Calculated properties

Crystal & Space group & Case & Theory & Remark & Magnetic moment [μB/atom] \\
\hline
cubic Ce3YAg8In4 & Pm-3m, no. 221 & - & DFT (PBEsol) & - & 0.11 \\
tetragonal Sc2Ta5VRu8 & I4/mmm, no. 139 & - & HSE06 hybrid DFT & - & 0.16 \\
monoclinic Nb2Co7 & C2/m, no. 12 & (001) facet, 11.7 Å film & r2SCAN meta-GGA & doubtful & 1.07 \\
cubic USb & Fm-3m, no. 225 & (001) facet, 9.1 Å film & DFT-LDA & - & 1.28 \\
trigonal Mn6CN2 & P-31m, no. 162 & (11-20) facet, 7.1 Å film & r2SCAN meta-GGA & - & 2.10 \\
Nb2FeGa3 & P63/mmc & - & DFT (PBEsol) & - & 0.17 \\
inverse trirutile Cr2WO6 & P42/mnm, no. 136 & - & BEEF-vdW & not the ground state & 0.67 \\
V3WRu2 & - & slab cut parallel to the (010) plane, about 13 Å thick ({110} on the underlying cubic axes), with Fe for the outermost Ru & DFT (PBEsol) & - & 0.02 \\